Sr3NiPd8 in P-6m2, no. 187 by PBEsol (remark: the magnetic order is undecided) → largest local moment 0.59 μB, magnetic polarization J 0.03 T, magnitude of the spin polarisation P at the Fermi energy 5 %, E(lowest non-FM order) − E(FM) 0.0 meV per magnetic atom